{"compound": "A-type La2O3", "system": "Zr–vacancy defect pair (ZrLa–VO), charge state +1, at the O site with 6 La neighbors at 2.73 Å", "method": "DFT (r2SCAN)", "remark": "such values missed their lab check, which had only other elements", "La 3d XPS binding energy shift from the pristine host (initial-state approximation, one atom 4.3 Å away from the defect center) [eV]": -0.03, "La 3d XPS binding energy shift from the pristine host (initial-state approximation, one atom 4.9 Å away from the defect center) [eV]": 0.25}